Relaxed structures from a DFT study of SiMe3(NMe2) adsorbed on bare diamond(100), with symmetric dimers (2×1)

They can include metastable forms and reference structures, such as a clean host or a free molecule. Learned potentials proposed many of the starting structures, and made any amorphous part.

A slab (C133H31NSi), relaxed in r2SCAN+rVV10 with the first 64 atoms held:
166
Lattice="10.0616 0 0 0 10.0616 0 0 0 28" pbc="T T F"
H 0.001 0.067 5
H 2.516 0.067 5
H 5.032 0.066 5
H 7.547 0.067 5
H 0.001 2.549 5.038
H 2.516 2.549 5.038
H 5.032 2.549 5.038
H 7.547 2.549 5.038
H 0 5.096 5.001
H 2.516 5.096 5.001
H 5.031 5.096 5.001
H 7.546 5.096 5.001
H 0 7.579 5.038
H 2.516 7.579 5.038
H 5.031 7.579 5.038
H 7.546 7.579 5.038
C 0.001 0.481 6.013
C 2.516 0.481 6.013
C 5.032 0.481 6.013
C 7.547 0.481 6.013
C 0.001 2.103 6.038
C 2.516 2.103 6.038
C 5.032 2.103 6.038
C 7.547 2.103 6.038
C 0.001 5.511 6.014
C 2.516 5.511 6.014
C 5.031 5.511 6.014
C 7.547 5.511 6.014
C 0 7.133 6.038
C 2.516 7.133 6.038
C 5.031 7.133 6.038
C 7.547 7.133 6.038
C 1.258 0.115 6.818
C 3.774 0.115 6.818
C 6.289 0.115 6.818
C 8.805 0.115 6.818
C 1.258 5.146 6.818
C 3.774 5.146 6.818
C 6.289 5.146 6.818
C 8.804 5.146 6.818
C 1.258 2.451 6.853
C 3.774 2.451 6.853
C 6.289 2.451 6.853
C 8.805 2.451 6.853
C 1.258 7.481 6.852
C 3.774 7.481 6.853
C 6.289 7.481 6.853
C 8.804 7.481 6.853
C 1.258 3.819 7.641
C 3.774 3.819 7.641
C 6.289 3.819 7.641
C 8.804 3.819 7.641
C 1.258 8.85 7.641
C 3.774 8.85 7.641
C 6.289 8.85 7.641
C 8.804 8.85 7.641
C 1.258 1.255 7.83
C 3.774 1.255 7.829
C 6.289 1.255 7.83
C 8.805 1.255 7.829
C 1.258 6.286 7.829
C 3.774 6.286 7.83
C 6.289 6.286 7.83
C 8.804 6.286 7.83
C 0 3.821 8.565
C 2.516 3.821 8.565
C 5.031 3.821 8.565
C 7.547 3.821 8.565
C 0 8.851 8.566
C 2.516 8.852 8.565
C 5.031 8.851 8.566
C 7.547 8.851 8.566
C 0 1.257 8.682
C 2.516 1.257 8.681
C 5.032 1.257 8.682
C 7.547 1.257 8.681
C 0 6.289 8.681
C 2.516 6.288 8.681
C 5.031 6.289 8.682
C 7.547 6.288 8.681
C 0 2.565 9.438
C 2.516 2.564 9.438
C 5.031 2.565 9.438
C 7.547 2.564 9.438
C 0 7.596 9.439
C 2.516 7.596 9.438
C 5.032 7.596 9.439
C 7.547 7.595 9.438
C 0 0.014 9.602
C 2.516 0.014 9.601
C 5.032 0.014 9.602
C 7.547 0.014 9.602
C 0.001 5.045 9.6
C 2.516 5.045 9.6
C 5.031 5.045 9.6
C 7.547 5.045 9.6
C 1.258 2.568 10.274
C 3.773 2.567 10.275
C 6.289 2.568 10.275
C 8.804 2.568 10.275
C 1.258 7.597 10.274
C 3.773 7.598 10.274
C 6.29 7.596 10.276
C 8.803 7.596 10.276
C 1.258 0.014 10.544
C 3.774 0.014 10.544
C 6.29 0.012 10.546
C 8.803 0.012 10.546
C 1.258 5.045 10.542
C 3.773 5.045 10.542
C 6.289 5.045 10.541
C 8.805 5.045 10.542
C 1.258 1.378 11.329
C 3.773 1.378 11.329
C 6.289 1.378 11.33
C 8.804 1.378 11.33
C 1.258 6.408 11.327
C 3.773 6.407 11.327
C 6.29 6.407 11.325
C 8.803 6.407 11.325
C 1.258 3.709 11.352
C 3.773 3.709 11.352
C 6.289 3.709 11.351
C 8.805 3.709 11.351
C 1.258 8.739 11.354
C 3.774 8.738 11.354
C 6.291 8.735 11.355
C 8.802 8.735 11.356
C 0.001 1.854 12.006
C 2.516 1.851 12.012
C 5.031 1.854 12.006
C 7.547 1.853 12.01
C 0 3.229 12.028
C 2.516 3.226 12.025
C 5.031 3.228 12.028
C 7.547 3.228 12.026
C 0 6.878 12.007
C 2.516 6.879 12.01
C 5.031 6.878 12.006
C 7.546 6.869 12.019
C 7.547 8.249 12.039
C 0 8.253 12.025
C 2.516 8.255 12.027
C 5.031 8.253 12.025
H 5.838 10.027 13.943
H 9.216 0.052 13.954
H 6.449 6.399 14.464
H 8.839 6.447 14.553
C 5.973 0.282 14.98
C 9.062 0.365 14.989
H 6.016 1.374 14.99
H 8.963 1.453 14.993
H 5.501 7.684 15.222
C 6.413 7.095 15.318
H 9.679 7.789 15.337
N 7.583 7.937 15.313
C 8.794 7.156 15.395
H 9.968 0.119 15.549
H 5.079 10.047 15.534
Si 7.536 9.623 15.71
H 6.343 6.483 16.23
H 8.847 6.564 16.321
C 7.525 9.927 17.561
H 7.506 0.934 17.79
H 6.651 9.47 18.033
H 8.415 9.505 18.034

A slab (C133H31NSi), relaxed in r2SCAN+rVV10 with the first 64 atoms held:
166
Lattice="10.0616 0 0 0 10.0616 0 0 0 28" pbc="T T F"
H 0.001 0.067 5
H 2.516 0.067 5
H 5.032 0.066 5
H 7.547 0.067 5
H 0.001 2.549 5.038
H 2.516 2.549 5.038
H 5.032 2.549 5.038
H 7.547 2.549 5.038
H 0 5.096 5.001
H 2.516 5.096 5.001
H 5.031 5.096 5.001
H 7.546 5.096 5.001
H 0 7.579 5.038
H 2.516 7.579 5.038
H 5.031 7.579 5.038
H 7.546 7.579 5.038
C 0.001 0.481 6.013
C 2.516 0.481 6.013
C 5.032 0.481 6.013
C 7.547 0.481 6.013
C 0.001 2.103 6.038
C 2.516 2.103 6.038
C 5.032 2.103 6.038
C 7.547 2.103 6.038
C 0.001 5.511 6.014
C 2.516 5.511 6.014
C 5.031 5.511 6.014
C 7.547 5.511 6.014
C 0 7.133 6.038
C 2.516 7.133 6.038
C 5.031 7.133 6.038
C 7.547 7.133 6.038
C 1.258 0.115 6.818
C 3.774 0.115 6.818
C 6.289 0.115 6.818
C 8.805 0.115 6.818
C 1.258 5.146 6.818
C 3.774 5.146 6.818
C 6.289 5.146 6.818
C 8.804 5.146 6.818
C 1.258 2.451 6.853
C 3.774 2.451 6.853
C 6.289 2.451 6.853
C 8.805 2.451 6.853
C 1.258 7.481 6.852
C 3.774 7.481 6.853
C 6.289 7.481 6.853
C 8.804 7.481 6.853
C 1.258 3.819 7.641
C 3.774 3.819 7.641
C 6.289 3.819 7.641
C 8.804 3.819 7.641
C 1.258 8.85 7.641
C 3.774 8.85 7.641
C 6.289 8.85 7.641
C 8.804 8.85 7.641
C 1.258 1.255 7.83
C 3.774 1.255 7.829
C 6.289 1.255 7.83
C 8.805 1.255 7.829
C 1.258 6.286 7.829
C 3.774 6.286 7.83
C 6.289 6.286 7.83
C 8.804 6.286 7.83
C 0 3.821 8.565
C 2.516 3.821 8.564
C 5.032 3.821 8.565
C 7.547 3.821 8.565
C 0 8.851 8.566
C 2.516 8.851 8.566
C 5.031 8.851 8.566
C 7.547 8.852 8.565
C 0.001 1.257 8.682
C 2.516 1.257 8.681
C 5.031 1.257 8.682
C 7.547 1.257 8.681
C 0.001 6.289 8.681
C 2.516 6.288 8.681
C 5.031 6.289 8.682
C 7.546 6.288 8.681
C 0 2.565 9.438
C 2.516 2.564 9.437
C 5.031 2.565 9.438
C 7.547 2.564 9.438
C 0.001 7.597 9.439
C 2.516 7.595 9.44
C 5.031 7.597 9.439
C 7.547 7.596 9.437
C 0.001 0.013 9.602
C 2.516 0.013 9.602
C 5.031 0.013 9.602
C 7.547 0.014 9.601
C 0 5.045 9.599
C 2.516 5.044 9.598
C 5.031 5.045 9.599
C 7.547 5.044 9.6
C 1.258 2.567 10.273
C 3.773 2.567 10.273
C 6.289 2.567 10.274
C 8.804 2.567 10.274
C 1.26 7.595 10.278
C 3.772 7.595 10.278
C 6.29 7.598 10.273
C 8.804 7.598 10.273
C 1.259 0.011 10.546
C 3.772 0.011 10.546
C 6.289 0.013 10.544
C 8.805 0.013 10.544
C 1.258 5.045 10.54
C 3.774 5.045 10.54
C 6.289 5.045 10.542
C 8.804 5.045 10.542
C 1.259 1.378 11.327
C 3.773 1.378 11.327
C 6.289 1.377 11.329
C 8.805 1.377 11.329
C 1.258 3.71 11.35
C 3.773 3.71 11.35
C 1.261 6.407 11.323
C 3.77 6.407 11.324
C 6.29 6.407 11.326
C 8.803 6.407 11.325
C 6.289 3.709 11.353
C 8.804 3.709 11.353
C 1.261 8.735 11.361
C 3.771 8.735 11.361
C 6.288 8.738 11.353
C 8.805 8.738 11.352
C 7.547 1.849 12.011
C 0.001 1.851 12.008
C 2.516 1.852 12.008
C 5.031 1.851 12.009
C 0.001 3.227 12.025
C 2.516 3.228 12.024
C 5.031 3.226 12.025
C 7.547 3.225 12.025
C 0 6.878 12.003
C 2.516 6.855 12.03
C 5.032 6.877 12.003
C 7.547 6.88 12.008
C 2.516 8.239 12.04
C 0 8.253 12.027
C 5.032 8.252 12.027
C 7.547 8.255 12.026
H 1.309 0.557 13.99
H 3.649 0.564 13.997
H 1.006 6.171 14.386
H 4.046 6.244 14.405
H 0.393 9.258 14.65
H 4.571 9.266 14.652
N 2.482 9.062 14.764
C 1.28 9.877 14.795
C 3.681 9.88 14.799
C 0.974 6.576 15.399
C 4.016 6.604 15.435
H 0.034 7.118 15.512
H 4.943 7.148 15.627
H 1.165 0.375 15.738
H 3.795 0.376 15.744
Si 2.482 7.611 15.762
H 0.952 5.733 16.096
H 4.008 5.73 16.093
C 2.454 8.114 17.57
H 1.567 8.706 17.809
H 3.332 8.707 17.835
H 2.444 7.234 18.217

A slab (C133H31NSi), relaxed in r2SCAN+rVV10 with the first 64 atoms held:
166
Lattice="10.0616 0 0 0 10.0616 0 0 0 28" pbc="T T F"
H 0.001 0.067 5
H 2.516 0.067 5
H 5.032 0.066 5
H 7.547 0.067 5
H 0.001 2.549 5.038
H 2.516 2.549 5.038
H 5.032 2.549 5.038
H 7.547 2.549 5.038
H 0 5.096 5.001
H 2.516 5.096 5.001
H 5.031 5.096 5.001
H 7.546 5.096 5.001
H 0 7.579 5.038
H 2.516 7.579 5.038
H 5.031 7.579 5.038
H 7.546 7.579 5.038
C 0.001 0.481 6.013
C 2.516 0.481 6.013
C 5.032 0.481 6.013
C 7.547 0.481 6.013
C 0.001 2.103 6.038
C 2.516 2.103 6.038
C 5.032 2.103 6.038
C 7.547 2.103 6.038
C 0.001 5.511 6.014
C 2.516 5.511 6.014
C 5.031 5.511 6.014
C 7.547 5.511 6.014
C 0 7.133 6.038
C 2.516 7.133 6.038
C 5.031 7.133 6.038
C 7.547 7.133 6.038
C 1.258 0.115 6.818
C 3.774 0.115 6.818
C 6.289 0.115 6.818
C 8.805 0.115 6.818
C 1.258 5.146 6.818
C 3.774 5.146 6.818
C 6.289 5.146 6.818
C 8.804 5.146 6.818
C 1.258 2.451 6.853
C 3.774 2.451 6.853
C 6.289 2.451 6.853
C 8.805 2.451 6.853
C 1.258 7.481 6.852
C 3.774 7.481 6.853
C 6.289 7.481 6.853
C 8.804 7.481 6.853
C 1.258 3.819 7.641
C 3.774 3.819 7.641
C 6.289 3.819 7.641
C 8.804 3.819 7.641
C 1.258 8.85 7.641
C 3.774 8.85 7.641
C 6.289 8.85 7.641
C 8.804 8.85 7.641
C 1.258 1.255 7.83
C 3.774 1.255 7.829
C 6.289 1.255 7.83
C 8.805 1.255 7.829
C 1.258 6.286 7.829
C 3.774 6.286 7.83
C 6.289 6.286 7.83
C 8.804 6.286 7.83
C 0 3.821 8.566
C 2.516 3.821 8.565
C 5.031 3.821 8.566
C 7.546 3.821 8.566
C 0 8.851 8.565
C 2.516 8.851 8.565
C 5.032 8.851 8.565
C 7.546 8.852 8.565
C 0 1.257 8.681
C 2.516 1.257 8.681
C 5.032 1.258 8.681
C 7.547 1.258 8.681
C 0 6.288 8.681
C 2.516 6.288 8.681
C 5.032 6.288 8.682
C 7.546 6.288 8.682
C 0 2.564 9.438
C 2.516 2.564 9.438
C 5.031 2.565 9.439
C 7.547 2.565 9.438
C 0 7.595 9.438
C 2.516 7.595 9.438
C 5.032 7.595 9.438
C 7.546 7.595 9.438
C 0 0.014 9.6
C 2.516 0.014 9.6
C 5.031 0.014 9.601
C 7.547 0.014 9.601
C 0.001 5.045 9.601
C 2.516 5.045 9.601
C 5.031 5.045 9.602
C 7.547 5.045 9.602
C 1.258 2.565 10.274
C 3.774 2.566 10.275
C 6.289 2.566 10.275
C 8.804 2.565 10.275
C 1.258 7.598 10.274
C 3.774 7.597 10.275
C 6.289 7.597 10.276
C 8.804 7.598 10.275
C 1.258 0.013 10.542
C 3.774 0.014 10.542
C 6.289 0.014 10.544
C 8.804 0.014 10.543
C 1.258 5.046 10.544
C 3.773 5.045 10.545
C 6.289 5.045 10.545
C 8.805 5.045 10.544
C 1.258 1.376 11.327
C 3.774 1.377 11.328
C 6.289 1.377 11.329
C 8.804 1.377 11.327
C 1.258 6.411 11.327
C 3.772 6.41 11.329
C 6.289 6.408 11.33
C 8.805 6.41 11.329
C 1.258 8.739 11.35
C 1.258 3.708 11.354
C 3.773 3.708 11.355
C 6.289 3.708 11.355
C 8.805 3.708 11.354
C 3.773 8.739 11.351
C 6.289 8.74 11.354
C 8.805 8.739 11.351
C 0.001 1.845 12.013
C 2.515 1.846 12.012
C 5.031 1.848 12.011
C 7.547 1.848 12.011
C 0.001 3.219 12.021
C 2.515 3.22 12.023
C 5.031 3.223 12.027
C 7.547 3.223 12.027
C 0.002 6.883 12.011
C 2.514 6.883 12.013
C 5.03 6.881 12.012
C 7.548 6.881 12.012
C 0.001 8.258 12.025
C 2.516 8.258 12.025
C 5.031 8.256 12.026
C 7.547 8.256 12.026
H 3.025 5.221 14.026
H 9.784 5.179 13.963
H 0.092 8.972 14.547
H 2.525 8.975 14.505
C 9.873 4.958 15.031
H 9.935 3.873 15.141
C 2.888 4.985 15.085
H 2.832 3.897 15.179
H 3.414 7.645 15.247
N 1.324 7.447 15.291
H 9.293 7.632 15.302
C 2.517 8.258 15.342
C 0.127 8.25 15.379
H 8.948 5.283 15.514
H 3.785 5.312 15.616
Si 1.33 5.775 15.753
H 0.074 8.828 16.315
H 2.588 8.844 16.272
C 1.293 5.55 17.615
H 1.282 4.492 17.891
H 0.404 6.012 18.05
H 2.167 6.005 18.087

A slab (C133H31NSi), relaxed in r2SCAN+rVV10 with the first 64 atoms held:
166
Lattice="10.0616 0 0 0 10.0616 0 0 0 28" pbc="T T F"
H 0.001 0.067 5
H 2.516 0.067 5
H 5.032 0.066 5
H 7.547 0.067 5
H 0.001 2.549 5.038
H 2.516 2.549 5.038
H 5.032 2.549 5.038
H 7.547 2.549 5.038
H 0 5.096 5.001
H 2.516 5.096 5.001
H 5.031 5.096 5.001
H 7.546 5.096 5.001
H 0 7.579 5.038
H 2.516 7.579 5.038
H 5.031 7.579 5.038
H 7.546 7.579 5.038
C 0.001 0.481 6.013
C 2.516 0.481 6.013
C 5.032 0.481 6.013
C 7.547 0.481 6.013
C 0.001 2.103 6.038
C 2.516 2.103 6.038
C 5.032 2.103 6.038
C 7.547 2.103 6.038
C 0.001 5.511 6.014
C 2.516 5.511 6.014
C 5.031 5.511 6.014
C 7.547 5.511 6.014
C 0 7.133 6.038
C 2.516 7.133 6.038
C 5.031 7.133 6.038
C 7.547 7.133 6.038
C 1.258 0.115 6.818
C 3.774 0.115 6.818
C 6.289 0.115 6.818
C 8.805 0.115 6.818
C 1.258 5.146 6.818
C 3.774 5.146 6.818
C 6.289 5.146 6.818
C 8.804 5.146 6.818
C 1.258 2.451 6.853
C 3.774 2.451 6.853
C 6.289 2.451 6.853
C 8.805 2.451 6.853
C 1.258 7.481 6.852
C 3.774 7.481 6.853
C 6.289 7.481 6.853
C 8.804 7.481 6.853
C 1.258 3.819 7.641
C 3.774 3.819 7.641
C 6.289 3.819 7.641
C 8.804 3.819 7.641
C 1.258 8.85 7.641
C 3.774 8.85 7.641
C 6.289 8.85 7.641
C 8.804 8.85 7.641
C 1.258 1.255 7.83
C 3.774 1.255 7.829
C 6.289 1.255 7.83
C 8.805 1.255 7.829
C 1.258 6.286 7.829
C 3.774 6.286 7.83
C 6.289 6.286 7.83
C 8.804 6.286 7.83
C 0 3.821 8.566
C 2.516 3.821 8.566
C 5.031 3.821 8.566
C 7.547 3.821 8.566
C 0 8.851 8.565
C 2.516 8.851 8.566
C 5.032 8.852 8.565
C 7.547 8.851 8.566
C 0.001 1.257 8.681
C 2.516 1.257 8.681
C 5.031 1.258 8.681
C 7.547 1.257 8.681
C 0 6.289 8.682
C 2.516 6.288 8.681
C 5.031 6.288 8.681
C 7.546 6.288 8.682
C 0 2.564 9.437
C 2.516 2.564 9.438
C 5.031 2.564 9.438
C 7.547 2.564 9.438
C 0 7.596 9.44
C 2.515 7.594 9.439
C 5.031 7.595 9.438
C 7.547 7.594 9.439
C 0.001 0.014 9.599
C 2.516 0.014 9.6
C 5.031 0.014 9.6
C 7.547 0.014 9.6
C 0.001 5.046 9.602
C 2.515 5.046 9.602
C 5.031 5.045 9.601
C 7.547 5.046 9.602
C 1.258 2.565 10.274
C 3.774 2.566 10.275
C 6.289 2.566 10.275
C 8.805 2.566 10.274
C 1.257 7.599 10.278
C 3.774 7.596 10.274
C 6.288 7.597 10.274
C 8.805 7.599 10.278
C 1.259 0.013 10.541
C 3.774 0.014 10.543
C 6.289 0.014 10.543
C 8.804 0.014 10.541
C 1.257 5.047 10.546
C 3.773 5.045 10.544
C 6.289 5.045 10.544
C 8.806 5.046 10.547
C 1.258 1.376 11.325
C 3.774 1.376 11.329
C 6.289 1.376 11.329
C 8.805 1.376 11.326
C 1.256 6.412 11.335
C 3.773 6.409 11.328
C 6.29 6.409 11.329
C 8.807 6.412 11.336
C 1.256 8.74 11.35
C 8.806 8.74 11.349
C 1.258 3.707 11.352
C 3.773 3.708 11.354
C 6.289 3.708 11.354
C 8.805 3.707 11.352
C 3.774 8.739 11.352
C 6.288 8.74 11.352
C 0.001 1.846 12.01
C 2.515 1.847 12.01
C 5.031 1.849 12.01
C 7.547 1.848 12.01
C 0.001 3.222 12.024
C 2.515 3.223 12.024
C 5.031 3.224 12.027
C 7.547 3.223 12.025
C 0.001 6.894 12.022
C 2.516 6.881 12.013
C 5.031 6.88 12.011
C 7.546 6.883 12.011
C 0 8.275 12.041
C 2.516 8.256 12.019
C 5.031 8.256 12.025
C 7.546 8.258 12.021
H 9.061 4.492 14.022
H 1.362 4.571 14.003
H 1.283 9.121 14.339
H 8.111 5.853 14.635
H 8.308 8.564 14.588
C 8.994 5.239 14.821
H 2.224 5.879 14.821
N 0.131 6.058 14.833
C 1.334 5.248 14.865
H 2.47 8.18 15.241
C 1.494 8.665 15.308
C 8.538 8.363 15.636
H 1.402 4.616 15.766
H 8.84 4.682 15.761
Si 0.122 7.508 15.823
H 1.576 9.469 16.045
H 7.712 7.788 16.058
H 8.57 9.322 16.16
C 0.382 7.035 17.62
H 1.364 6.582 17.776
H 9.69 6.32 17.959
H 0.319 7.912 18.27

A slab (C133H31NSi), relaxed in r2SCAN+rVV10 with the first 64 atoms held:
166
Lattice="10.0616 0 0 0 10.0616 0 0 0 28" pbc="T T F"
H 0.001 0.067 5
H 2.516 0.067 5
H 5.032 0.066 5
H 7.547 0.067 5
H 0.001 2.549 5.038
H 2.516 2.549 5.038
H 5.032 2.549 5.038
H 7.547 2.549 5.038
H 0 5.096 5.001
H 2.516 5.096 5.001
H 5.031 5.096 5.001
H 7.546 5.096 5.001
H 0 7.579 5.038
H 2.516 7.579 5.038
H 5.031 7.579 5.038
H 7.546 7.579 5.038
C 0.001 0.481 6.013
C 2.516 0.481 6.013
C 5.032 0.481 6.013
C 7.547 0.481 6.013
C 0.001 2.103 6.038
C 2.516 2.103 6.038
C 5.032 2.103 6.038
C 7.547 2.103 6.038
C 0.001 5.511 6.014
C 2.516 5.511 6.014
C 5.031 5.511 6.014
C 7.547 5.511 6.014
C 0 7.133 6.038
C 2.516 7.133 6.038
C 5.031 7.133 6.038
C 7.547 7.133 6.038
C 1.258 0.115 6.818
C 3.774 0.115 6.818
C 6.289 0.115 6.818
C 8.805 0.115 6.818
C 1.258 5.146 6.818
C 3.774 5.146 6.818
C 6.289 5.146 6.818
C 8.804 5.146 6.818
C 1.258 2.451 6.853
C 3.774 2.451 6.853
C 6.289 2.451 6.853
C 8.805 2.451 6.853
C 1.258 7.481 6.852
C 3.774 7.481 6.853
C 6.289 7.481 6.853
C 8.804 7.481 6.853
C 1.258 3.819 7.641
C 3.774 3.819 7.641
C 6.289 3.819 7.641
C 8.804 3.819 7.641
C 1.258 8.85 7.641
C 3.774 8.85 7.641
C 6.289 8.85 7.641
C 8.804 8.85 7.641
C 1.258 1.255 7.83
C 3.774 1.255 7.829
C 6.289 1.255 7.83
C 8.805 1.255 7.829
C 1.258 6.286 7.829
C 3.774 6.286 7.83
C 6.289 6.286 7.83
C 8.804 6.286 7.83
C 0.002 3.821 8.561
C 2.516 3.821 8.564
C 5.03 3.821 8.562
C 7.546 3.821 8.559
C 5.036 8.849 8.572
C 10.058 8.848 8.572
C 2.516 8.851 8.564
C 7.546 8.85 8.568
C 0.001 1.255 8.68
C 2.516 1.256 8.681
C 5.031 1.256 8.68
C 7.547 1.256 8.679
C 2.516 6.289 8.68
C 5.035 6.292 8.686
C 7.546 6.292 8.681
C 10.059 6.292 8.685
C 0.004 2.564 9.431
C 2.516 2.564 9.437
C 5.028 2.564 9.433
C 7.546 2.565 9.43
C 2.515 7.596 9.436
C 7.547 7.597 9.446
C 5.045 7.596 9.458
C 10.049 7.595 9.457
C 2.515 0.013 9.601
C 5.033 0.011 9.602
C 7.547 0.012 9.6
C 10.06 0.01 9.601
C 0.001 5.045 9.594
C 2.516 5.044 9.597
C 5.032 5.045 9.595
C 7.547 5.044 9.589
C 1.259 2.567 10.271
C 3.773 2.566 10.272
C 6.285 2.569 10.263
C 8.808 2.569 10.26
C 1.256 7.594 10.276
C 3.774 7.597 10.274
C 6.322 7.599 10.313
C 8.773 7.596 10.312
C 1.256 0.011 10.544
C 3.773 0.012 10.543
C 6.292 0.01 10.544
C 8.802 0.008 10.542
C 1.259 5.045 10.537
C 3.774 5.045 10.538
C 6.29 5.047 10.527
C 8.804 5.047 10.525
C 1.258 1.377 11.327
C 3.773 1.377 11.327
C 6.288 1.377 11.315
C 8.806 1.377 11.312
C 1.258 3.711 11.348
C 6.288 3.71 11.333
C 8.806 3.709 11.329
C 1.256 6.405 11.32
C 3.776 6.405 11.321
C 6.31 6.41 11.316
C 8.788 6.41 11.313
C 3.773 3.711 11.35
C 1.254 8.734 11.355
C 3.773 8.736 11.352
C 6.313 8.738 11.38
C 8.781 8.733 11.374
C 2.515 1.85 12.011
C 5.034 1.853 12.004
C 7.548 1.863 11.966
C 10.059 1.856 11.998
C 2.515 3.226 12.022
C 5.034 3.229 12.017
C 7.548 3.229 12
C 10.059 3.232 12.016
C 2.516 6.874 12.004
C 5.038 6.874 11.995
C 10.056 6.859 12.011
C 10.053 8.242 12.015
C 2.514 8.251 12.029
C 5.035 8.252 12.015
C 7.55 6.715 12.169
C 7.55 8.381 12.253
H 7.761 4.88 13.279
C 7.561 5.936 13.468
H 9.9 0.659 14.021
H 6.6 5.991 13.972
H 8.351 6.28 14.128
Si 7.656 8.989 14.147
H 6.167 0.947 14.174
H 7.847 1.474 14.193
H 1.142 9.552 14.228
C 7.17 0.693 14.522
H 0.375 7.052 14.746
N 9.281 8.831 14.74
C 0.195 9.906 14.654
H 5.537 7.819 14.786
C 6.474 8.068 15.287
C 9.829 7.679 15.42
H 0.41 0.262 15.647
H 7.152 0.721 15.617
H 6.866 7.157 15.732
H 9.045 7.058 15.855
H 6.236 8.756 16.102
H 0.413 8.008 16.241

A slab (C133H31NSi), relaxed in r2SCAN+rVV10 with the first 64 atoms held:
166
Lattice="10.0616 0 0 0 10.0616 0 0 0 28" pbc="T T F"
H 0.001 0.067 5
H 2.516 0.067 5
H 5.032 0.066 5
H 7.547 0.067 5
H 0.001 2.549 5.038
H 2.516 2.549 5.038
H 5.032 2.549 5.038
H 7.547 2.549 5.038
H 0 5.096 5.001
H 2.516 5.096 5.001
H 5.031 5.096 5.001
H 7.546 5.096 5.001
H 0 7.579 5.038
H 2.516 7.579 5.038
H 5.031 7.579 5.038
H 7.546 7.579 5.038
C 0.001 0.481 6.013
C 2.516 0.481 6.013
C 5.032 0.481 6.013
C 7.547 0.481 6.013
C 0.001 2.103 6.038
C 2.516 2.103 6.038
C 5.032 2.103 6.038
C 7.547 2.103 6.038
C 0.001 5.511 6.014
C 2.516 5.511 6.014
C 5.031 5.511 6.014
C 7.547 5.511 6.014
C 0 7.133 6.038
C 2.516 7.133 6.038
C 5.031 7.133 6.038
C 7.547 7.133 6.038
C 1.258 0.115 6.818
C 3.774 0.115 6.818
C 6.289 0.115 6.818
C 8.805 0.115 6.818
C 1.258 5.146 6.818
C 3.774 5.146 6.818
C 6.289 5.146 6.818
C 8.804 5.146 6.818
C 1.258 2.451 6.853
C 3.774 2.451 6.853
C 6.289 2.451 6.853
C 8.805 2.451 6.853
C 1.258 7.481 6.852
C 3.774 7.481 6.853
C 6.289 7.481 6.853
C 8.804 7.481 6.853
C 1.258 3.819 7.641
C 3.774 3.819 7.641
C 6.289 3.819 7.641
C 8.804 3.819 7.641
C 1.258 8.85 7.641
C 3.774 8.85 7.641
C 6.289 8.85 7.641
C 8.804 8.85 7.641
C 1.258 1.255 7.83
C 3.774 1.255 7.829
C 6.289 1.255 7.83
C 8.805 1.255 7.829
C 1.258 6.286 7.829
C 3.774 6.286 7.83
C 6.289 6.286 7.83
C 8.804 6.286 7.83
C 0 3.821 8.564
C 2.516 3.821 8.562
C 5.032 3.82 8.565
C 7.546 3.82 8.562
C 5.035 8.849 8.571
C 10.058 8.85 8.571
C 2.515 8.852 8.562
C 7.547 8.851 8.566
C 0.001 1.257 8.68
C 2.517 1.257 8.678
C 5.032 1.256 8.68
C 7.547 1.258 8.68
C 2.516 6.288 8.678
C 5.035 6.29 8.686
C 7.547 6.29 8.682
C 10.058 6.292 8.686
C 0 2.564 9.435
C 2.518 2.564 9.432
C 5.034 2.561 9.438
C 7.547 2.565 9.435
C 2.514 7.595 9.433
C 7.547 7.596 9.444
C 5.044 7.593 9.454
C 10.048 7.596 9.457
C 2.516 0.014 9.596
C 5.033 0.012 9.598
C 7.547 0.014 9.597
C 10.06 0.013 9.599
C 2.516 5.045 9.596
C 5.034 5.043 9.598
C 7.547 5.044 9.594
C 10.06 5.045 9.598
C 1.262 2.568 10.265
C 3.774 2.564 10.268
C 6.294 2.567 10.276
C 8.801 2.572 10.273
C 1.256 7.598 10.273
C 3.772 7.594 10.27
C 6.322 7.595 10.307
C 8.77 7.6 10.312
C 1.259 0.014 10.538
C 3.774 0.013 10.538
C 6.291 0.012 10.537
C 8.803 0.014 10.539
C 1.258 5.045 10.536
C 3.774 5.044 10.537
C 6.294 5.043 10.536
C 8.8 5.045 10.535
C 1.261 1.379 11.318
C 3.775 1.377 11.322
C 6.295 1.374 11.322
C 8.803 1.379 11.315
C 1.261 3.71 11.341
C 3.775 3.709 11.346
C 6.299 3.701 11.346
C 8.797 3.704 11.343
C 1.255 6.407 11.323
C 3.774 6.406 11.319
C 6.309 6.411 11.321
C 8.781 6.414 11.323
C 1.257 8.74 11.348
C 3.772 8.738 11.344
C 6.307 8.74 11.357
C 8.78 8.746 11.37
C 2.516 1.848 12.007
C 5.033 1.848 12.004
C 7.553 1.843 12.013
C 0.003 1.86 11.982
C 0.003 3.235 12.009
C 2.517 3.225 12.017
C 5.034 3.226 12.008
C 2.515 6.879 12.005
C 5.036 6.872 11.996
C 10.054 6.881 11.993
C 5.033 8.248 11.992
C 2.516 8.255 12.025
C 10.057 8.26 12.016
C 7.55 3.239 12.075
C 7.544 6.735 12.182
C 7.538 8.4 12.235
H 7.424 4.928 13.347
C 7.557 6.001 13.509
H 8.516 6.131 14.008
N 7.65 0.805 14.14
Si 7.412 9.1 14.055
H 9.768 0.692 14.175
H 6.754 6.333 14.165
H 4.908 9.333 14.319
H 9.082 2.306 14.397
H 5.629 1.348 14.466
H 6.795 2.667 14.52
C 8.95 1.25 14.634
C 6.628 1.618 14.793
H 9.669 8.247 14.819
C 5.726 8.815 14.821
H 5.452 7.762 14.858
C 8.675 8.385 15.245
H 8.339 7.428 15.639
H 9.018 1.132 15.724
H 5.778 9.192 15.848
H 6.689 1.527 15.886
H 8.762 9.068 16.093
